Simulation summary

[PBEsol] CNNb2(11-20) slab (R-3m, rhombohedral), 9.4 Å thick film: calculated band gap = 0.00 eV
[LDA] Cd3HgS4 (Cm): calculated band gap = 0.43 eV